First-principles data

## orthorhombic perovskite barium titanate (010) deposited on antiferroelectric lead zirconate (001)
r²SCAN+rVV10 with HSE06 band edges results
valence-band edge of the film above that of the substrate: -1.93 eV
conduction-band edge of the film above that of the substrate: -1.95 eV

## cubic antiperovskite Ca3PN(110) deposited on palmierite-type barium orthovanadate (01-12)
r²SCAN+rVV10 with HSE06 band edges results
valence-band edge of the film above that of the substrate: 4.63 eV
conduction-band edge of the film above that of the substrate: 0.91 eV

## pyrochlore gadolinium stannate (110) deposited on cubic hafnium oxide (110)
r²SCAN+rVV10 with HSE06 band edges results
remark: 4f levels left out
valence-band edge of the film above that of the substrate: -0.74 eV
conduction-band edge of the film above that of the substrate: -1.62 eV

## monoclinic bismuth oxide (010) deposited on hexagonal aluminum nitride (11-20)
r²SCAN+rVV10 with HSE06 band edges results
valence-band edge of the film above that of the substrate: 0.40 eV

## B3 aluminum antimonide (110) deposited on cubic cobalt chromite (110)
r²SCAN+rVV10 with HSE06 band edges results
valence-band edge of the film above that of the substrate: 1.89 eV
conduction-band edge of the film above that of the substrate: -0.41 eV

## cubic calcium selenide (100) deposited on rhombohedral calcium hexafluoroplatinate (11-20)
r²SCAN+rVV10 with HSE06 band edges results
valence-band edge of the film above that of the substrate: 2.41 eV
conduction-band edge of the film above that of the substrate: 0.61 eV

## tetragonal copper indium diselenide (103) deposited on tetragonal copper gallium telluride (103), coincidence cell 2
r²SCAN+rVV10 with dielectric-dependent hybrid r²SCAN band edges results
remark: not checked against measurements
valence-band edge of the film above that of the substrate: -0.51 eV
conduction-band edge of the film above that of the substrate: -0.87 eV

## pyrochlore-type lanthanum zirconate (110) deposited on cubic magnesium silicide (110)
r²SCAN+rVV10 with HSE06 band edges results
valence-band edge of the film above that of the substrate: -3.60 eV
conduction-band edge of the film above that of the substrate: 1.41 eV

## Pm-3m TlBr(100) on I-42m Cu2WS4(001)
r²SCAN+rVV10 with HSE06 band edges results
valence-band edge of the film above that of the substrate: 1.30 eV
conduction-band edge of the film above that of the substrate: 0.85 eV

## hexagonal tungsten diselenide (0001) deposited on orthorhombic MgTe2O5(110)
r²SCAN+rVV10 with HSE06 band edges results
valence-band edge of the film above that of the substrate: 1.23 eV
conduction-band edge of the film above that of the substrate: -0.63 eV

## P-4m2 Si3Ge(110) [diamond structure (100)] on I4/mmm BaO2(001)
r²SCAN+rVV10 with HSE06 band edges results
valence-band edge of the film above that of the substrate: 0.76 eV
conduction-band edge of the film above that of the substrate: -2.27 eV

## Fm-3m MgO(100) on F-43m AlAs(110)
r²SCAN+rVV10 with HSE06 band edges results
valence-band edge of the film above that of the substrate: -2.74 eV
conduction-band edge of the film above that of the substrate: 1.97 eV

## Fm-3m BaS(100) on Pnma YF3(010)
r²SCAN+rVV10 with HSE06 band edges results
valence-band edge of the film above that of the substrate: 5.00 eV
conduction-band edge of the film above that of the substrate: -2.24 eV

## cubic aluminum phosphide (110) deposited on tetragonal zinc germanium phosphide (110)
HSE06 results
remark: not checked against measurements
valence-band edge of the film above that of the substrate: -0.62 eV
conduction-band edge of the film above that of the substrate: -0.23 eV

## cubic indium antimonide (110) deposited on chalcopyrite silver indium telluride (110)
r²SCAN+rVV10 with HSE06 band edges results
remark: not checked against measurements
valence-band edge of the film above that of the substrate: 0.44 eV
conduction-band edge of the film above that of the substrate: -0.26 eV

## orthorhombic silicon diselenide (110) deposited on tetragonal Si3Ge(210) [diamond structure (310)]
r²SCAN+rVV10 with HSE06 band edges results
valence-band edge of the film above that of the substrate: -1.70 eV
conduction-band edge of the film above that of the substrate: 0.13 eV